monoclinic La$_6$As$_5$Te(10$\bar{1}$) in C2/m, La termination above La$_4$As$_5$Te
functional: r2SCAN+rVV10
vertical relaxation of surface lanthanum (negative towards the centre of the slab): -0.09 Å

orthorhombic Y$_2$TiO$_5$(001) in Pnma, O termination above Y, from the bulk band edges
functional: r²SCAN
VBM depth below vacuum: 6.10 eV

trigonal AuNb$_2$Se$_4$ in P3m1
functional: r2SCAN+rVV10
E$_{exf}$ per unit area: 26.1 meV/Å²
exfoliation energy E$_{exf}$: 40 meV atom⁻¹
E$_{exf}$ (lower-energy stacking): 28.1 meV/Å²
monolayer DOS at E$_F$: 0.44 per eV per atom
ΔV$_{vac}$ across the monolayer: 0.07 eV

Co2Ir in Cm, (20-1) surface, ending in 3 Co over CoIr2
functional: r²SCAN
electron work function: 4.72 eV